DFT results

PBEsol predicts that anti-K2NiF4-type Ca4Sb2O ((001) biaxial strain, ε∥ = +1.6%, ε⊥ = 0) (remark: without LO-TO splitting) has a maximum zone-center phonon frequency (no LO-TO splitting) of 310 cm-1.
PBE+D3(BJ) predicts that rhombohedral In2SeS [R3m, rhombohedral] ([1-100], [0001] shear strain component = +3.38%) (remark: without LO-TO splitting) has a maximum zone-center phonon frequency (no LO-TO splitting) of 262 cm-1.